Q: What does MACE-MPA-0 (machine-learned potential) give for tetragonal CsLiOsO4 [I-4]?
A: The elastic constant C44 is 6.04 GPa, the Poisson's ratio (Hill average) is 0.333, the longitudinal speed of sound in a polycrystal is 2.841 km/s, the transverse speed of sound in a polycrystal is 1.421 km/s and the elastic Debye temperature is 171.0 K.

Task: estimate the hybrid DFT (HSE06) result for orthorhombic VPd2Cd [Cmmm].
Answer: density of states within about 0.4 eV of the Fermi level 0.515 states/eV per atom

Task: estimate the PBEsol0 result for CoGa2Se4 [I-42m].
Answer: volume 23.2 Å³ per atom

Q: What does DFT (PBEsol) give for orthorhombic V3Mn6AlGa2 [Immm] (remark: doubtful)?
A: The density of states within about 0.4 eV of the Fermi level is 0.696 states/eV per atom, the spin polarisation near the Fermi level is -72.11 %, the shear modulus (Hill average) is 100.9 GPa, the Young's modulus (Hill average) is 261.4 GPa, the highest zone-centre vibration of the computed cell is 391.5 cm⁻¹ and the largest spin moment on one atom is 1.335 μB.

Task: estimate the DD-r2SCANH result for Rb2Na2ThO4 [C2/m].
Answer: theoretical smallest direct gap 4.923 eV

Task: estimate the r2SCAN+SOC result for Ti3AlC2 [P63/mmc].
Answer: density of states within about 0.4 eV of the Fermi level 0.300 states/eV per atom

Task: estimate the DFT (PBEsol) result for tetragonal Bi2O2Se [I4/mmm] ((100) biaxial strain, ε = +1%) (remark: without LO-TO splitting).
Answer: highest zone-center phonon frequency 427 cm⁻¹

Q: What does rVV10 give for Hf3S5Se [Cm]?
A: The hole mass (harmonic mean over directions) is 0.636 m_e, the shear modulus (Hill average) is 24.82 GPa, the Young's modulus (Hill average) is 61.27 GPa and the Poisson's ratio (Hill average) is 0.234.

Task: estimate the DFT (r2SCAN) result for rhombohedral GeSb2Se2Te2 [R-3m] ((10-10) biaxial strain, ε = -2%).
Answer: strain normal to the (10-10) plane 2.014 %

Task: estimate the DFT (PBEsol) result for triclinic BeAl2Te3Se [P1] (uniaxial strain ε = +3% along [100]).
Answer: static dielectric constant 10.2

Task: estimate the WC result for triclinic Ga4SeSTe4 [P1] (remark: doubtful: it includes the strain energy of another functional's geometry).
Answer: formation energy -0.37 eV per atom

Q: What does PBEsol+DMFT give for TiNbIn2 [P4/mmm]?
A: The largest lasting moment of a d shell in the paramagnet is 0.181 μB, the largest instantaneous moment of a d shell is 1.731 μB and the mass enhancement of the quasiparticles is 1.204.